r2SCAN meta-GGA run on hexagonal PaPt3 (space group P63/mmc) finished: ΔH_f = -1.1 eV atom⁻¹
r²SCAN+rVV10 run on Ca3N2 (space group Ia-3) finished: calculated density = 2.68 g cm⁻³, formation energy with respect to competing phases = -67 meV/atom, cohesive energy of the solid = 4.25 eV atom⁻¹; vs expt.: density 2.67 g/cm³ (α, X-ray)
r2SCAN meta-GGA run on Sc2ZnGa (space group Cmcm) finished: ΔH_f = -0.5 eV atom⁻¹
HSE06 hybrid DFT run on CaY2S4 (space group Fd-3m) finished: calculated smallest valence-to-conduction band separation at the same k-point = 3.53 eV
r2SCAN meta-GGA run on tetragonal K2NbCl6 (space group P4/mnc) finished: total magnetic moment per atom = 0.1 μ_B/atom
r2SCAN meta-GGA run on orthorhombic NaSrCo2F7 (space group Imma) finished: largest site-resolved magnetic moment = 2.61 μ_B, magnetisation μ_0M = 0.00 T, energy change from FM to the most stable non-FM ordering = -40 meV per magnetic atom
PBE0 run on monoclinic SrPb3F8 (space group Pm) finished: ΔH_f = -2.8 eV atom⁻¹
DFT (PBE) run on tetragonal KNbN2 (space group I-42d) finished: calculated density = 3.54 g cm⁻³, formation energy with respect to competing phases = -175 meV/atom, cohesive energy of the solid = 5.42 eV atom⁻¹
PBEsol against the same structure run on alpha-quartz GeO2, compare: structure finished: PBEsol energy relative to the lower-energy structure in its trial report = 86 meV/atom
r2SCAN meta-GGA run on tetragonal Ca2IrN2 (space group I4/mmm) finished: calculated density = 6.21 g cm⁻³
DFT (PBE) run on tetragonal Y2Pd2Pb (space group P4/mbm) finished: total magnetic moment per atom = 0.0 μ_B/atom
PBEsol+DMFT at 600 K, paramagnetic run on monoclinic NiFe2F6 (space group C2/m), double counting: following, kelvin: 600 finished: charge gap of the paramagnetic DMFT solution = 5.3 eV, maximum persistent local magnetic moment along one axis in the paramagnetic state (DMFT) = 3.9 μ_B, largest equal-time local moment ⟨m_z²⟩^(1/2) from dynamical mean-field theory (DMFT) = 3.93 μ_B